First-principles data

We ran DFT (r2SCAN) on a (001)-oriented C2 Co2 Lu1 Y1 surface (Pmmm) and found that its surface energy per unit area is 2.14 J/m².
When Pt3CTe (R-3) is calculated with r²SCAN+rVV10, the formation enthalpy is 0.19 eV atom⁻¹.
We ran DFT (r2SCAN) on Ga2 S7 V4 (R3m) and found that its modulus of rigidity is 24 GPa and its tensile modulus is 59 GPa.
When Co1 Fe14 Ga1 Ge4 (I$\bar{4}$) is calculated with DFT (r2SCAN), the maximum local magnetic moment is 2.79 μ_B, the spontaneous magnetization is 1.78 T, the absolute spin polarisation at the Fermi level is 50 % and the E(lowest non-FM order) − E(FM) is 43 meV per magnetic atom.
We ran r²SCAN+rVV10 on PbSnS2 (R-3m) and found that its magnetization M is 0.00 μ_B/atom.
We ran r²SCAN+rVV10 on Au2UTe6 (C2/m) (remark: the magnetic order is undecided) and found that its magnetization M is 0.00 μ_B/atom.
When Mn2Au3Si (Cmcm) is calculated with DFT (r2SCAN), the magnetization M is 1.37 μ_B/atom.
When CuCoF3 (P-1) is calculated with r²SCAN+U (remark: the magnetic order is undecided), the maximum local magnetic moment is 2.63 μ_B, the spontaneous magnetization is 0.01 T, the absolute spin polarisation at the Fermi level is 8 % and the E(lowest non-FM order) − E(FM) is -15 meV per magnetic atom.
When a (100)-oriented Hg3 K4 Na2 Pb1 Sn2 surface (Cmcm) is calculated with r²SCAN+rVV10, the surface energy per unit area is 0.33 J/m².
We ran DFT (r2SCAN) on Co1 Ge2 Mn1 (Pmmm) and found that its calculated band gap is 0.00 eV.
When Co3 Pt7 (C2/m) is calculated with DFT (r2SCAN), the volume is 14.2 Å3/atom.
We ran r²SCAN+U on Ge1 Ni1 O5 Tl2 (P$\bar{1}$) and found that its maximum local magnetic moment is 1.68 μ_B, its spontaneous magnetization is 0.00 T and its E(lowest non-FM order) − E(FM) is -1 meV per magnetic atom.
When Au3 La1 Zn5 (P4/mmm) is calculated with DFT (r2SCAN), the volume is 18.2 Å3/atom.
When SrO (strontium oxide) (P4/nmm) is calculated with DFT (r2SCAN), the electronic part of the relative permittivity at the r²SCAN level is 3.82. In experiments on SrO (rock-salt, Fm-3m), the electronic permittivity is 3.45.
When As1 Hg3 I1 Se4 (P6$_3$mc) is calculated with r²SCAN+rVV10, the modulus of rigidity is 14 GPa and the tensile modulus is 36 GPa.
We ran r²SCAN+rVV10 on Ir1 Mo1 O5 (Cmc2$_1$) (remark: the magnetic order is undecided) and found that its maximum local magnetic moment is 0.22 μ_B, its spontaneous magnetization is 0.10 T, its absolute spin polarisation at the Fermi level is 36 % and its E(lowest non-FM order) − E(FM) is 0.0 meV per magnetic atom.